Simulation summary

DFT (r2SCAN) run on Ba₃MgGeN₄ (Pnna, orthorhombic), (0 1 1) surface plane, Ba-terminated, with MgN₂ beneath, from the bulk band edges finished: electron affinity = 0.5 eV
r2SCAN+U run on MnCr2O4 (Fd-3m), (100) surface, ending in half a plane of Mn over 2 O, from the bulk band edges finished: electron affinity = 2.1 eV
r2SCAN+rVV10 run on SrAl₂Te₂Se₂ (Cccm, orthorhombic), (0 1 1) surface plane, TeSe-terminated, with SrAl₂ beneath, from the bulk band edges finished: electron affinity = 3.4 eV
hybrid DFT (HSE06) run on ZnMoTeO₆ (P2₁2₁2, orthorhombic), (0 0 1) surface plane, terminated by 2 O, with Mo beneath, from the bulk band edges finished: electron affinity = 4.6 eV
hybrid DFT (HSE06) run on ZrS2 (R-3m), (0001) surface, ending in S over Zr, S and S, from the bulk band edges finished: electron affinity = 5.3 eV
DFT (r2SCAN) run on ordered CuInSe₀.₅S₁.₅ (C2, monoclinic), (1 1 0) surface plane, Cu-terminated, with S beneath, from the bulk band edges finished: electron affinity = 5.0 eV
DFT (r2SCAN) run on BeAl₂SiN₄ (I4̄2m, tetragonal), (1 0 2) surface plane, BeAl₂SiN₄-terminated, with BeAl₂SiN₄ beneath, from the bulk band edges finished: electron affinity = 2.6 eV
r2SCAN+U+rVV10 run on W₆PCl₁₇ (C2, monoclinic), (1 0 0) surface plane, Cl-terminated, with 3 Cl beneath, from the bulk band edges finished: electron affinity = 5.8 eV
DFT (r2SCAN) run on Sr7Hf(BO3)6 (R-3), (10-11) surface, ending in O over B, from the bulk band edges finished: electron affinity = 1.5 eV
DFT (r2SCAN) run on ordered Rb₀.₅Li₀.₅F (C2/c, monoclinic), (0 1 0) surface plane, terminated by 2 Li, with F beneath, from the bulk band edges finished: electron affinity = -0.2 eV
r2SCAN+rVV10 run on AsSe₂ (C2/m, monoclinic), (1 1 0) surface plane, As-terminated, with AsSe beneath, from the bulk band edges finished: electron affinity = 4.2 eV
hybrid DFT (HSE06) run on C₁₈H₂₈Cl₄N₄O₁₀S₂Zn (P1̄, triclinic), (1 0 0) surface plane, H-terminated, with H (out of CH₂), half a layer of H, C, CH (out of CH₂) and H beneath, from the bulk band edges finished: electron affinity = 1.8 eV
r2SCAN+U run on CuMnO₂ (C2/m, monoclinic), (3 1 1̄) surface plane, CuMnO₂-terminated, with CuMnO₂ beneath, from the bulk band edges finished: electron affinity = 4.0 eV
DFT (r2SCAN) run on ordered Sr₀.₇₅Ca₀.₂₅CuO₂ (Pmmm, orthorhombic), (0 1 0) surface plane, terminated by half a layer of Cu₄O₄, with Sr₃CaO₄ beneath, from the bulk band edges finished: electron affinity = 5.1 eV
hybrid DFT (HSE06) run on Sr₂Ca(BO₃)₂ (C2/m, monoclinic), (2 0 1̄) surface plane, O-terminated, with B beneath, from the bulk band edges finished: electron affinity = 0.6 eV
DFT (r2SCAN) run on monoclinic yttrium oxyhydroxide, (1 0 0) surface plane, H-terminated, with 2 O beneath, from the bulk band edges finished: electron affinity = 0.5 eV
hybrid DFT (HSE06) run on CdGaSbSe (R3m, rhombohedral), (112̄0) surface plane, CdGaSbSe-terminated, with CdGaSbSe beneath, from the bulk band edges finished: electron affinity = 4.2 eV
DFT (r2SCAN) run on In4GeS4 (Pa-3), (110) surface, ending in half a plane of In2Ge2S2 over In, from the bulk band edges finished: electron affinity = 4.5 eV
DFT (r2SCAN) run on Sr2Pt(OH)8 (P21/c), (010) surface, ending in H over O, from the bulk band edges finished: electron affinity = 1.9 eV
DFT (r2SCAN) run on Na2Mn(NH2)4 (P21/c), (010) surface, ending in half a plane of H over H, H, N, H, N, Na, H, Mn, N, NaH, H, N, H, H, N, H, NaH, N, Mn, H, Na, N, H, N, H, H, 2 H and H, from the bulk band edges finished: electron affinity = 1.7 eV
hybrid DFT (HSE06) run on Sr2CaO3 (P-3m1), (10-11) surface, ending in half a plane of Ca over O, from the bulk band edges finished: electron affinity = -0.8 eV
DFT (r2SCAN) run on ordered AgAlSe₀.₅S₁.₅ (C2, monoclinic), (1 1 0) surface plane, S-terminated, with Al beneath, from the bulk band edges finished: electron affinity = 4.0 eV
hybrid DFT (HSE06) run on Y₃GaS₆ (Cmc2₁, orthorhombic), (1 1 1) surface plane, GaS-terminated, with S beneath, from the bulk band edges finished: electron affinity = 3.2 eV
hybrid DFT (HSE06) run on ordered AgIn₀.₅Ga₀.₅S₂ (I4̄, tetragonal), (1 1 0) surface plane, S-terminated, with AgIn beneath, from the bulk band edges finished: electron affinity = 4.6 eV